LiZn2Ga(001) surface (No. 59) by RPBE (remark: relaxed again to a volume 10% larger than its try's) → adsorption energy of C by RPBE 3.94 eV